## Cr2MoVN4 in P-6m2, Al substituting for Cr, 25% Al
DFT-PBEsol results
N(E) within ~0.4 eV of E_F: 0.435 states/eV per atom

## AuZnGe in F-43m
DFT-r2SCAN results
N(E) within ~0.4 eV of E_F: 0.263 states/eV per atom

## Sn3Rh4Ca2Sb in P-4m2, v_Sn (q = 0) center (4-fold site), supercell size: 30 atoms, reference: pure elements
AM05 results
remark: doubtful: it includes the strain energy of another functional's geometry
formation energy E_f: 2.04 eV

## ZnC in P-3m1, v_Zn (q = 0) center, C-rich limit, 36-atom supercell
r2SCAN+rVV10 results
remark: doubtful
formation energy E_f: 0.97 eV

## SnYMg14 in Amm2
DFT (LDA) results
N(E) within ~0.4 eV of E_F: 0.408 states/eV per atom

## (110)-oriented CrMoV2 surface in Fm-3m, film thickness 12.6 Å
MACE-MPA-0 (machine-learned potential) results
E_surf: 2.57 J/m^2

## TlCrO2Cl2 in Pmm2, sheet, 1 layer
vdW-DF2 results
remark: doubtful
electron affinity (EA): 6.71 eV

## In3Ga2P5 in I-4m2, (100) surface, 4.0 Å film
DFT-PBEsol results
electron affinity (EA): 3.97 eV

## Mg2Sc2RhAg3 in I4/mmm
DFT-r2SCAN results
N(E) within ~0.4 eV of E_F: 0.563 states/eV per atom
ΔE_mix vs. P4/mmm Sc4RhAg3 and P4/mmm Mg4RhAg3: -15.13 meV atom⁻¹

## MnRbAs in P4/nmm, v_Rb (q = 0) center, supercell size: 24 atoms, reference: pure elements
DFT-PBEsol results
formation energy E_f: 1.12 eV

## nine-layer rhombohedral RuBaO3, Se_O center (site 1 of 2), site fraction 1/18
r2SCAN+D3(BJ)-ATM results
remark: doubtful: it includes the strain energy of another functional's geometry
ΔE_sub: 3.97 eV

## (100)-oriented InCu2LaGe surface in P4/nmm, film thickness 6.4 Å
DFT-r2SCAN results
WF: 3.77 eV

## Nb4Zr8Hf4CN15 in Cm
r2SCAN+D3(BJ)-ATM results
N(E) within ~0.4 eV of E_F: 0.352 states/eV per atom

## Te in Pm-3m, (001) surface, 16.2 Å film
DFT-PBEsol results
E_surf: 0.24 J/m^2

## NbZrSb in Pnma, v_Sb (q = 0) center, supercell size: 24 atoms
DFT-HSE06 results
N(E) within ~0.4 eV of E_F: 0.455 states/eV per atom

## PbAt2 in Cmc21
r2SCAN+rVV10 results
Voigt–Reuss–Hill shear modulus: 7.10 GPa
VRH Young's modulus: 18.45 GPa
Poisson's ratio (Hill): 0.299

## Mo2CaSrO8 in I-4m2, v_O (q = 0) center (site 2 of 2), supercell size: 36 atoms
DFT-PBEsol results
theoretical widest DOS gap near the Fermi level E_F: 2.709 eV
theoretical HOMO-LUMO gap: 0.986 eV

## Y2CI2 in R-3m, nanosheet, 1-layer-thick film
DFT (LDA) results
VBM depth below vacuum: 5.31 eV

## (10-10)-oriented Al2Sc surface in P63/mmc, film thickness 4.6 Å
DFT-PBEsol results
theoretical band gap E_g: 0.00 eV
expt.: bulk Al2Sc (C15 (Cu2Mg type), Fd-3m): band gap 0 eV (a metal, no gap)

## Pt2In3 in P-3m1, Fe substituting for In (6-fold site), 1 in 18
DFT-PBEsol results
remark: doubtful
ΔE_sub: 1.37 eV

## (110)-oriented CuSbS2 surface in C2/c, film thickness 4.9 Å
DFT-HSE06 results
remark: doubtful: this k-mesh is coarse for a metal
electron affinity (EA): 4.17 eV
expt.: CuSbS2 (Pnma): electron affinity 3.43 eV (XPS)

## Fe5Sb2As2 in Imm2
r2SCAN+rVV10 results
N(E) within ~0.4 eV of E_F: 0.578 states/eV per atom
degree of spin polarisation around E_F: -29.98 %
maximum spin magnetic moment on a single atom: 2.886 μ_B

## Zn3Sc2O6 in R3m, Ga_Zn center (site 1 of 3), site fraction 1/9
optB88-vdW results
theoretical widest DOS gap near the Fermi level E_F: 1.853 eV
theoretical HOMO-LUMO gap: 0.000 eV

## La8As4Sb3P in I4/mmm
DFT-HSE06 results
theoretical band gap E_g: 0.00 eV